compound & symmetry & system & theory & remark & result \\
\hline
HoKSe2 & R-3m & - & PET-OMat-S (machine-learned potential) & - & lowest Γ-point phonon frequency excluding acoustic modes (imaginary reported as negative) 87.76 cm^-1 \\
Na$_{2}$MnSnO$_{4}$ & #10 & (010)-layered antiferromagnetic order & HSE06 & - & total magnetic moment per atom 0.00 μB per atom \\
ScGaMgO$_{4}$ & #160 & - & r²SCAN & doubtful & directional harmonic mean hole mass ⟨1/m$_{h}$*⟩⁻¹ 1.454 mₑ \\
Ag$_{7}$Pd$_{2}$ & #139 & - & EAM (force field) & - & modulus of rigidity (Hill average) 34.34 GPa; VRH Young's modulus 93.36 GPa; elastic stiffness c11 177.6 GPa; elastic stiffness c12 65.30 GPa; elastic stiffness c13 95.86 GPa; elastic stiffness c33 128.3 GPa \\
MgAl2HfO6 & P-3m1 & - & rev-vdW-DF2 & - & threshold energy for strong absorption (10 per micrometer) 5.082 eV; reflectance at 589 nm 11.20 %; index of refraction n for 589 nm light 2.006; imaginary part of the refractive index at 589 nm 0.002; index of refraction n for 193 nm light 1.989; imaginary part of the refractive index at 193 nm 0.564 \\
Hf$_{3}$Mo$_{2}$C$_{3}$N$_{2}$ & #139 & - & PBEsol+DMFT & - & largest long-lived d-shell local moment in the paramagnetic state 0.123 Bohr magnetons; max. instantaneous d moment 1.745 Bohr magnetons; quasiparticle mass enhancement 1/Z 1.095 \\
ReSeTe & #2 & - & HSE06+D3(BJ) & - & theoretical energy band gap 1.14 eV \\
Sc$_{2}$Zr$_{2}$O$_{7}$ & #227 & - & SevenNet-l3i5 (machine-learned potential) & - & formation energy from the elements -3.17 eV per atom \\